Task: estimate the DD-r²SCAN result for As migration by the interstitial mechanism in C [Fd-3m] (path: the lowest for long-range travel, charge -1) (remark: a change of spin could lower the barrier; a rival form or path lies close; the same calculation in r2SCAN missed its lab check).
Answer: lowest principal value of the migration dipole tensor, P_saddle − ⟨P_ground⟩ with the ground state averaged over its orientations (positive when it dilates the lattice) -26.1 eV, middle principal value of the elastic dipole difference between the transition state and the orientational average of the ground state, positive for expansion -17.4 eV and largest eigenvalue of ΔP_ij = P_ij(saddle) − ⟨P_ij(ground state)⟩ averaged over orientations (positive for lattice expansion) 61.5 eV

Task: estimate the GGA-PBEsol result for migration of the Hf_Sn–V_Sn pair in rutile SnO2 (path: the lowest for long-range travel along one line, charge -4) (remark: depends on the cell's size; not checked against measurements).
Answer: lowest principal value of the migration dipole tensor, P_saddle − ⟨P_ground⟩ with the ground state averaged over its orientations (positive when it dilates the lattice) -10.6 eV, middle principal value of the elastic dipole difference between the transition state and the orientational average of the ground state, positive for expansion -4.7 eV and largest eigenvalue of ΔP_ij = P_ij(saddle) − ⟨P_ij(ground state)⟩ averaged over orientations (positive for lattice expansion) 13.7 eV

Q: What does GGA-PBEsol give for migration of the Hf_Ga–V_Ga pair in GaAs (path: the lowest for long-range travel, charge -2) (remark: a rival form or path lies close; the same calculation in r2SCAN missed its lab check)?
A: The lowest principal value of the migration dipole tensor, P_saddle − ⟨P_ground⟩ with the ground state averaged over its orientations (positive when it dilates the lattice) is -3.0 eV, the middle principal value of the elastic dipole difference between the transition state and the orientational average of the ground state, positive for expansion is 0.9 eV and the largest eigenvalue of ΔP_ij = P_ij(saddle) − ⟨P_ij(ground state)⟩ averaged over orientations (positive for lattice expansion) is 4.6 eV.

Task: estimate the r²SCAN result for K interstitial migration in alpha-CaF2 (path: the lowest for long-range travel, charge +1) (remark: not checked against measurements).
Answer: lowest principal value of the migration dipole tensor, P_saddle − ⟨P_ground⟩ with the ground state averaged over its orientations (positive when it dilates the lattice) -2.5 eV, middle principal value of the elastic dipole difference between the transition state and the orientational average of the ground state, positive for expansion 4.9 eV and largest eigenvalue of ΔP_ij = P_ij(saddle) − ⟨P_ij(ground state)⟩ averaged over orientations (positive for lattice expansion) 9.6 eV

Task: estimate the GGA-PBEsol result for Au interstitial migration in α-Al2O3 (path: the lowest for long-range travel, charge +1) (remark: not checked against measurements).
Answer: lowest principal value of the migration dipole tensor, P_saddle − ⟨P_ground⟩ with the ground state averaged over its orientations (positive when it dilates the lattice) -9.2 eV, middle principal value of the elastic dipole difference between the transition state and the orientational average of the ground state, positive for expansion -1.5 eV and largest eigenvalue of ΔP_ij = P_ij(saddle) − ⟨P_ij(ground state)⟩ averaged over orientations (positive for lattice expansion) 10.7 eV

Task: estimate the r²SCAN result for Co migration by the interstitial mechanism in HfSiO4 [I41/amd] (path: the lowest for long-range travel along one line, charge 0) (remark: a rival form or path lies close; the supercell may bias an open shell's anisotropy; not checked against measurements).
Answer: lowest principal value of the migration dipole tensor, P_saddle − ⟨P_ground⟩ with the ground state averaged over its orientations (positive when it dilates the lattice) -2.4 eV, middle principal value of the elastic dipole difference between the transition state and the orientational average of the ground state, positive for expansion -0.4 eV and largest eigenvalue of ΔP_ij = P_ij(saddle) − ⟨P_ij(ground state)⟩ averaged over orientations (positive for lattice expansion) 5.2 eV

Task: estimate the r²SCAN result for F migration by the vacancy mechanism in cubic Sc2O3 [Ia-3] (path: the lowest for long-range travel, on O's site, paired with a vacancy of O, charge +3) (remark: the pair may not be bound; a rival form or path lies close; not checked against measurements).
Answer: lowest principal value of the migration dipole tensor, P_saddle − ⟨P_ground⟩ with the ground state averaged over its orientations (positive when it dilates the lattice) 0.3 eV, middle principal value of the elastic dipole difference between the transition state and the orientational average of the ground state, positive for expansion 4.2 eV and largest eigenvalue of ΔP_ij = P_ij(saddle) − ⟨P_ij(ground state)⟩ averaged over orientations (positive for lattice expansion) 7.3 eV

Task: estimate the HSE result for migration of the C_O–V_O pair in bromellite (BeO) (path: the lowest for long-range travel within one plane, charge -2) (remark: a rival form or path lies close; not checked against measurements).
Answer: lowest principal value of the migration dipole tensor, P_saddle − ⟨P_ground⟩ with the ground state averaged over its orientations (positive when it dilates the lattice) 0.6 eV, middle principal value of the elastic dipole difference between the transition state and the orientational average of the ground state, positive for expansion 9.6 eV and largest eigenvalue of ΔP_ij = P_ij(saddle) − ⟨P_ij(ground state)⟩ averaged over orientations (positive for lattice expansion) 17.3 eV

Q: What does GGA-PBEsol give for Mo interstitial migration in 3C-SiC [#216] (path: the lowest for long-range travel, charge 0) (remark: not checked against measurements)?
A: The lowest principal value of the migration dipole tensor, P_saddle − ⟨P_ground⟩ with the ground state averaged over its orientations (positive when it dilates the lattice) is -6.1 eV, the middle principal value of the elastic dipole difference between the transition state and the orientational average of the ground state, positive for expansion is -1.3 eV and the largest eigenvalue of ΔP_ij = P_ij(saddle) − ⟨P_ij(ground state)⟩ averaged over orientations (positive for lattice expansion) is 9.6 eV.

Q: What does RPBE give for migration of the Nb_Au–V_Au pair in Au (path: the lowest for long-range travel) (remark: the same calculation in PBEsol missed its lab check)?
A: The lowest principal value of the migration dipole tensor, P_saddle − ⟨P_ground⟩ with the ground state averaged over its orientations (positive when it dilates the lattice) is 0.8 eV, the middle principal value of the elastic dipole difference between the transition state and the orientational average of the ground state, positive for expansion is 1.0 eV and the largest eigenvalue of ΔP_ij = P_ij(saddle) − ⟨P_ij(ground state)⟩ averaged over orientations (positive for lattice expansion) is 7.2 eV.

Task: estimate the r²SCAN result for migration of the Zr_Ta–V_Ta pair in θ-TaN (path: the lowest for long-range travel) (remark: a rival form or path lies close; not checked against measurements).
Answer: lowest principal value of the migration dipole tensor, P_saddle − ⟨P_ground⟩ with the ground state averaged over its orientations (positive when it dilates the lattice) -0.9 eV, middle principal value of the elastic dipole difference between the transition state and the orientational average of the ground state, positive for expansion 1.3 eV and largest eigenvalue of ΔP_ij = P_ij(saddle) − ⟨P_ij(ground state)⟩ averaged over orientations (positive for lattice expansion) 19.0 eV

Task: estimate the r²SCAN result for S interstitial migration in quartz-type GeO2 (path: the lowest for long-range travel along one line, charge 0) (remark: a rival form or path lies close; not checked against measurements).
Answer: lowest principal value of the migration dipole tensor, P_saddle − ⟨P_ground⟩ with the ground state averaged over its orientations (positive when it dilates the lattice) -3.7 eV, middle principal value of the elastic dipole difference between the transition state and the orientational average of the ground state, positive for expansion -2.9 eV and largest eigenvalue of ΔP_ij = P_ij(saddle) − ⟨P_ij(ground state)⟩ averaged over orientations (positive for lattice expansion) 3.9 eV

Task: estimate the GGA-PBEsol result for migration of the Ca_In–V_In pair in InP (path: the lowest for long-range travel, charge -4) (remark: the pair may not be bound; a rival form or path lies close; the same calculation in r2SCAN missed its lab check).
Answer: lowest principal value of the migration dipole tensor, P_saddle − ⟨P_ground⟩ with the ground state averaged over its orientations (positive when it dilates the lattice) -7.5 eV, middle principal value of the elastic dipole difference between the transition state and the orientational average of the ground state, positive for expansion 0.3 eV and largest eigenvalue of ΔP_ij = P_ij(saddle) − ⟨P_ij(ground state)⟩ averaged over orientations (positive for lattice expansion) 2.3 eV

Task: estimate the GGA-PBEsol result for Ar interstitial migration in rhombohedral LaAlO3 [#167] (path: the lowest for long-range travel, charge 0) (remark: rough, as the host's stress is far from linear; a rival form or path lies close; not checked against measurements).
Answer: lowest principal value of the migration dipole tensor, P_saddle − ⟨P_ground⟩ with the ground state averaged over its orientations (positive when it dilates the lattice) -5.6 eV, middle principal value of the elastic dipole difference between the transition state and the orientational average of the ground state, positive for expansion 0.0 eV and largest eigenvalue of ΔP_ij = P_ij(saddle) − ⟨P_ij(ground state)⟩ averaged over orientations (positive for lattice expansion) 16.6 eV

Q: What does r²SCAN give for N migration by the interstitial mechanism in Cu2O [Pn-3m] (path: the lowest for long-range travel, charge +1) (remark: a rival form or path lies close; the supercell may bias an open shell's anisotropy; not checked against measurements)?
A: The lowest principal value of the migration dipole tensor, P_saddle − ⟨P_ground⟩ with the ground state averaged over its orientations (positive when it dilates the lattice) is -6.2 eV, the middle principal value of the elastic dipole difference between the transition state and the orientational average of the ground state, positive for expansion is -3.9 eV and the largest eigenvalue of ΔP_ij = P_ij(saddle) − ⟨P_ij(ground state)⟩ averaged over orientations (positive for lattice expansion) is -0.2 eV.

Task: estimate the GGA-PBEsol result for Co migration by the interstitial mechanism in MgO [Fm-3m] (path: the lowest for long-range travel, charge +1) (remark: a rival form or path lies close; the supercell may bias an open shell's anisotropy; not checked against measurements).
Answer: lowest principal value of the migration dipole tensor, P_saddle − ⟨P_ground⟩ with the ground state averaged over its orientations (positive when it dilates the lattice) -12.0 eV, middle principal value of the elastic dipole difference between the transition state and the orientational average of the ground state, positive for expansion 2.1 eV and largest eigenvalue of ΔP_ij = P_ij(saddle) − ⟨P_ij(ground state)⟩ averaged over orientations (positive for lattice expansion) 11.4 eV